ScNb5C6 (P4/mmm, #123), spin-orbit: if heavy / r²SCAN with the coupling to phonons / Sommerfeld coefficient γ (r2SCAN, SOC-corrected where applicable) 16.87 mJ/(mol K²)
CaPt2Al2 (I4/mmm) / Eliashberg theory (on r²SCAN's linear response, with PBEsol's spin-orbit correction) / Sommerfeld coefficient γ (r2SCAN, SOC-corrected where applicable) 6.10 mJ/(mol K²) / Tc (anisotropic Eliashberg, r2SCAN, any SOC correction included) 0.0 K / electron-phonon coupling constant 0.32 / isotropic Eliashberg Tc 0.0 K / λ⟨ω²⟩ (r2SCAN, with any SOC correction) 133 meV² / logarithmic moment ω_log of the Eliashberg spectral function at the r2SCAN level, after any spin-orbit correction 12.8 meV
Zr4Nb4Ni (Cmcm, #63), spin-orbit: if heavy / r²SCAN with the coupling to phonons / Sommerfeld coefficient γ (r2SCAN, SOC-corrected where applicable) 49.15 mJ/(mol K²)
Ta3SiC (Cmcm, #63) / Eliashberg theory (on r²SCAN's linear response, with PBEsol's spin-orbit correction) / Sommerfeld coefficient γ (r2SCAN, SOC-corrected where applicable) 7.92 mJ/(mol K²) / Tc (anisotropic Eliashberg, r2SCAN, any SOC correction included) 2.4 K / electron-phonon coupling constant 0.54 / isotropic Eliashberg Tc 2.2 K / superconducting gap variation across the Fermi surface (r2SCAN, SOC-corrected where applicable) 32 % / r2SCAN London penetration depth λL in the clean limit, including any SOC correction 68 nm